First-principles data

r²SCAN+rVV10 run on ordered Zr₀.₅Ti₀.₅S₂ in C2/m, monoclinic finished: band gap pressure coefficient = -142 meV/GPa, computed slope of E_g versus the natural logarithm of volume = 4.42 eV, bulk modulus (K) = 31.1 GPa
r²SCAN+U run on YMnO₃ in P2₁/m, monoclinic finished: bulk modulus = 126 GPa